Calculated properties

compound & symmetry & functional & remark & mixing energy relative to RbYCdN$_2$ and CsYCdN$_2$ in the P222 structure [meV atom⁻¹] \\
\hline
CsRbY2Cd2N4 & P222 & optB88-vdW & doubtful: the cell and its end members may not have kept one structure & 4.547 \\